Calculated properties

Crystal & Symmetry & Theory & V/N [A^3/atom] \\
\hline
Mg2InTaO6 (magnesium indium tantalum oxide) & R3, No. 146 & r2SCAN & 11.2 \\
SrPtGe3 (strontium platinum germanide) & I4mm, No. 107 & r2SCAN & 20.6 \\
RbIn3O5 (rubidium indium oxide) & Pnma, No. 62 & HSE06 & 15.2 \\
Ca8CoSi8F48 & P1, No. 1 & r2SCAN & 13.9 \\